{"compound": "(010) monoclinic SnHfSe2Te2 surface", "space_group": "C2/m", "system": "slab thickness = 7.7 Å", "method": "HSE06 hybrid DFT", "calculated direct band gap [eV]": 0.279}
{"compound": "MgTaRuIr", "space_group": "F-43m", "system": "Al substituting for Mg, 1 in 8", "method": "rev-vdW-DF2", "calculated energy gap between occupied and unoccupied states [eV]": 0.000}
{"compound": "(11-20) hexagonal InNb4C2P surface", "space_group": "P-6m2", "system": "slab thickness = 4.8 Å", "method": "r2SCAN+SOC", "electronic DOS in a window of about ±0.2 eV centered on the Fermi energy [states/eV per atom]": 0.601}
{"compound": "HfSbS4", "system": "P substituting for S (next to 2 Hf and 1 Sb) in a sheet, 1 in 24", "method": "DFT (PBEsol)", "electronic DOS in a window of about ±0.4 eV centered on the Fermi energy [states/eV per atom]": 0.266}